Calculated properties

Crystal	Symmetry	System	Functional	Remark	Result
(110) surface of molybdenum with a 2×1 superstructure of oxygen in threefold hollows at half-monolayer coverage	-	surface Mo atom (bonded to 2 O and 10 Mo, and to O of the adsorbate; 1.1 Å below the adsorbate-free surface's top heavy atom) beside intact adsorbed acetylacetone (enol), coverage 0.89 per nm²	r2SCAN+rVV10	at best metastable, as a reacted form is lower	minimum Mo–O bond length 2.04 Å; largest bonded Mo–O distance 2.11 Å; shortest Mo–Mo bond length 2.59 Å; longest Mo–Mo bond 3.19 Å; surface–adsorbate Mo–O bond length 2.27 Å
β-Si3N4(0001) surface with OH and NH densities of 6.0 and 6.0 nm⁻², respectively	-	reaction O-H* + Hf(OtBu)4 → O-Hf(OtBu)3* + tBuOH (Hf(OtBu)4 = tetrakis(tert-butoxo)hafnium), 1.50 nm² cell, gas at 10 Pa	transition-state theory on optB88-vdW//r2SCAN+rVV10	r2SCAN+rVV10 missed its lab check on sticking probabilities; the slab has a lower form	activation energy for reaction out of the adsorbed state from the Arrhenius equation at 250 °C 0.36 eV; log10(k/s⁻¹) from the adsorbed state at 250 °C 7.3; log10(k_−1/s⁻¹) for the reverse step at 250 °C 3.7; log10 of the reaction probability at 250 °C -2.0
the gas-phase reaction TeH(iPr) → TeH2 + propene	-	-	PBE0-D3(BJ)	-	transition-state imaginary wavenumber (magnitude) 155 cm⁻¹; internuclear distance of the partially broken C-H bond in the activated complex 1.132 Å; internuclear distance of the partially broken Te-C bond in the activated complex 3.647 Å; transition-state Te-H bond length (bond being formed) 2.451 Å
C	Fd-3m	Cu on C's site, net spin 2 μB at charge -1 and 1 μB at charge -2	r2SCAN	such values missed their lab check	PL band width W(0 K) for hole capture by the -2 state 0.19 eV
amorphous In-Zn oxide (In:Zn = 1:1)	-	In atom (neighbours O at 2.09, 2.12, 2.16, 2.22 and 2.58 Å; nearest metal Zn at 3.00 Å; 2.09 Å from the defect) with the most spin in its sphere at an O vacancy (charge +1; the missing O was bonded to 3 In and 1 Zn; nearest metals Zn at 1.8 Å, In at 2.1 Å, In at 2.1 Å, In at 2.9 Å and In at 3.1 Å)	HSE06 on r2SCAN geometries	a learned potential made the glass; it may ionize in a larger cell; this form is never the stable one in HSE06	integrated s spin density within the atom's PAW sphere 0.060 electrons; p-orbital spin population in the atom's PAW sphere 0.041 electrons; d-projected spin population within the atomic PAW sphere 0.011 electrons
elementary step *RhCl(CO)2 + *AlH2 → *Rh(CO)2 + *AlH2Cl on the Rh(111) surface	-	-	harmonic transition-state theory on rev-vdW-DF2	this method missed its lab check on barriers; a bond is so stretched that an adsorbate may be little more than its pieces; the barrier may be far too high, as the path may not begin at the reactant's lowest pose; only an estimate, as no saddle converged; further bonds break past the saddle	log10 of the forward rate constant in s⁻¹ at 200 °C, per site at unit coverages 6.9; log10 of the forward rate constant in s⁻¹ at 300 °C, per site at unit coverages 7.9; log10 of the forward rate constant in s⁻¹ at 400 °C, per site at unit coverages 8.6; lg(k_rev/s⁻¹) at 300 °C, site-normalised, unit coverages 0.5
zinc-blende SiC (3C, F-43m) containing 7.6×10²⁰ Al atoms/cm³ in place of 1.56% of the Si atoms	-	periodic array of neutral dopants, at the undoped r2SCAN lattice	r2SCAN	not checked against measurements	⟨Δa/a⟩ expected on full cell relaxation 0.089 %; Δa/a per unit doping concentration 1.18 Å^3; theoretical Eg(strained) − Eg(unstrained) for the dopant-induced lattice strain alone 0.002 eV
otherwise H-saturated Si(001)(2×1) containing SB steps without rebonding	-	reaction SiH3CH3(g) → SiH2CH3* + H* (dissociative adsorption) at two neighbouring atoms of a step's edge (bare Si and bare Si), 4.73 nm² cell	HSE06-D3(BJ)//r2SCAN+rVV10	not checked against measurements	adsorption energy of the reactant before it reacts (negative values mean binding) -0.45 eV; overall reaction energy, from the separated reactants to the product -2.56 eV
gas-phase ligand exchange Ti(N(CH3)2)3Cp + AlH3 → TiH(N(CH3)2)2Cp + AlH2(N(CH3)2)	-	-	ωB97X-D3(BJ)	-	interatomic distance R(Ti-H) of the newly created bond in the first product 1.71 Å; Ti–H Mayer bond order in the first product (new bond) 0.92; Hirshfeld stockholder charge on the first product's titanium atom 0.36 e; length of the newly formed Al–N bond in the second product 1.77 Å; MBO(Al–N) for the new bond in the second product 1.20; Hirshfeld partial charge q(Al) in the second product 0.49 e
amorphous InGaZnO_x (In/Ga/Zn molar ratio 2/2/1)	-	O atom (of a hydroxyl; neighbours In at 2.09 Å (which has 5 O), In at 2.28 Å (6 O); H at 0.977 Å; 0.98 Å from the defect) at interstitial H (charge +1; as a hydroxyl; nearest metals In at 2.4 Å, In at 2.6 Å, Ga at 2.7 Å, In at 3.1 Å and In at 3.3 Å)	LAK ΔSCF on r2SCAN geometries	a learned potential made the glass; includes a lasting rearrangement of the glass; without the cell's charged background, about 0.2 eV higher per unit of positive charge	core-electron binding energy shift ΔCEBE of O 1s from the O mean in the defect-free film 1.12 eV
B4 zinc oxide	-	substitutional gallium impurity at the zinc site, charge +1	PBEsol	-	shortest Ga–O distance around Ga (×4) 1.88 Å; Ga–O bond-stretching stiffness for each of the 4 O atoms closest to Ga 9.8 eV/Å²
anatase TiO2	I41/amd	Al on Ti's site next to a vacancy of O, in its lowest form at each charge	r2SCAN	not checked against measurements	min eig(Pij), elastic dipole tensor, q = +1, EF − E_VBM = 0 (positive for expansion) -2.7 eV; middle principal elastic dipole moment at charge +1, Fermi level at VBM (sign convention: positive expands the crystal) 4.8 eV; P1 in the +1 charge state for EF = Ev (elastic dipole principal values ordered P1 ≥ P2 ≥ P3, positive for dilatation of the crystal) 8.5 eV
a-InGaZnO4 (cooling rate 3 K/ps)	-	O atom (of a hydroxyl; neighbours Ga at 1.94 Å (which has 4 O), Zn at 2.08 Å (4 O), In at 2.46 Å (5 O); H at 0.979 Å; 0.98 Å from the defect) at interstitial H (charge -1; as a hydroxyl; nearest metals Ga at 2.4 Å, In at 2.4 Å, Zn at 2.4 Å, In at 2.7 Å and Ga at 3.4 Å)	r2SCAN	not checked against measurements; a learned potential made the glass; metals trap two of the electrons, and in HSE06 such forms are almost never as stable as charge +1; includes a lasting rearrangement of the glass; without the cell's charged background, about 0.2 eV higher per unit of positive charge; with the core hole its sign may differ	initial-state O 1s core-level shift (CLS) from the mean O binding energy in the defect-free film 1.57 eV; O 1s BE shift (initial state only, same atom, defective minus pristine) 1.39 eV
the product complex of the gas-phase reaction Ru(C2H5)Cp(CO)2 + Si(NH2)4 → Ru(NH2)Cp(CO)2 + Si(NH2)3(CH2CH3)	-	singlet; second reactant: a molecular model of an amino group; surface modeled: silicon nitride	ωB97X-D3(BJ)	-	length of the Ru–C bond that is cleaved in the reaction 4.48 Å; Mayer bond order (MBO) of the Ru–C bond cleaved during the reaction 0.00; length of the Si–N bond that is cleaved in the reaction 4.19 Å; Mayer bond order (MBO) of the Si–N bond cleaved during the reaction 0.00; Ru-N bond distance (bond that forms during the reaction) 2.09 Å; Mayer bond order for the ruthenium–nitrogen bond established in the course of the reaction 0.80
first intermediate in the aqueous cleavage of the Si-N bond of Si(NHSiH3)2F-NHSiH3 (a cluster model of silicon nitride) by HF with H3PO4	-	3 further explicit waters, etchant at 1 mol/L, its parts already together, associative path; at this point: adduct	B3LYP-D4/C-PCM	-	Si–N distance to the leaving group 1.869 Å
gas-phase reaction CH2CO → CH2 + CO	-	-	PBE0-D3(BJ)	not checked against measurements	reaction enthalpy at 298 K 358.0 kJ/mol; entropy of reaction at 298 K and 1 bar 151 J/(mol K)
hydroxylated β-Ga2O3(010), with 5.8 terminal OH and 5.8 bridging OH per nm²	-	reaction O-ZnEt* + H2O → O-Zn(OH)* + C2H6 (co-reactant's ligand exchange; following O-H* + ZnEt2 → O-ZnEt* + C2H6; the grafted Zn is bonded to one O and two OH of the surface), 1.37 nm² cell	RPBE//r2SCAN+rVV10	r2SCAN+rVV10 missed its lab check on barriers; the barrier may be largely the molecule's release from another site	energy barrier measured from the adsorbed state 0.62 eV; TS energy vs. separated reactants 0.53 eV; activation energy of the reverse reaction starting from the adsorbed products 1.17 eV
gaseous RuOBr3	-	name: tribromooxoruthenium	ωB97M-V//ωB97X-D3(BJ)	not checked against measurements	IP_vert 9.72 eV; adiabatic ionization energy 9.54 eV; EA_v 3.70 eV; EA_adiab 4.07 eV; anion vertical detachment energy 4.25 eV
wurtzite gallium nitride	#186	nickel at an interstitial site, charge +1, spin 1/2, about Cs symmetry, nucleus: Ni with 3 N at 1.92 to 1.98 Å and 6 Ga at 2.31 to 2.46 Å, part of the defect and with the most spin	DD-PBE0 on HSE06 geometries	transition-metal guests' couplings missed their lab check; much of the isotropic part may be the PAW potential's error; the orbital term is left out, and may be large	⁶¹Ni isotropic hyperfine coupling constant a_iso 62.4 MHz
clean C54-TiSi2(001)	-	surface Ti atom (bonded to H and 8 Si, and to S of the adsorbate; level with the adsorbate-free surface's top heavy atom) beside reacted H2S (split into SH (on Si and Ti) and H (on Si and Ti)), coverage 0.64 per nm²	r2SCAN ΔSCF on r2SCAN+rVV10 geometries	its lab check passed, but had no case like this; the thin slab distorts; the surface is metastable, as it has a lower form; other products may be lower	ΔBE(Ti 2p3/2) vs. the substrate peak 0.62 eV; initial-state term of ΔEB(Ti 2p3/2) relative to the substrate line 0.96 eV; final-state contribution to the Ti 2p3/2 core-level shift relative to the substrate peak -0.34 eV
Hg	R-3m	r2SCAN structure	HSE06 + Boltzmann transport with a constant mean free path	not checked against measurements; the lattice has imaginary phonons at 295 K in one or more functionals	transverse orbital magnetoresistance ratio averaged over three axes for field times mean free path of 100 T nm 0.39 %; transverse orbital magnetoresistance ratio averaged over three axes for field times mean free path of 1000 T nm 19 %; orbital magnetoresistance with field parallel to current (average of three axes, B times mean free path = 100 T nm) 0.29 %; orbital magnetoresistance with field parallel to current (average of three axes, B times mean free path = 1000 T nm) 15 %
gas-phase reaction Zr(NHiPr)(NMe2)3 → Zr(NMe2)3 + NHiPr	-	-	ωB97M(2)//PBE0-D3(BJ)	not checked against measurements	bond dissociation enthalpy, ΔH_298 399.5 kJ/mol
Ti-on-Ni substitutional defect at a CsCl-type NiAl Σ5 (310)[001] symmetric tilt CSL boundary	-	3.86 solute atoms per nm²	r2SCAN	-	minimum Ti–Ni separation 2.65 Å; minimum Ti–Al separation 2.74 Å; shortest Ti–Ti interatomic distance 2.86 Å; solute-induced expansion normal to the boundary (relative to the clean boundary) 0.28 Å
gas-phase reaction e + TiOF2 → TiF2 + O⁺ + 2e	-	-	CCSD(T)//ωB97X-D3(BJ)	not checked against measurements; a large triples correction	0 K thermochemical threshold energy 20.51 eV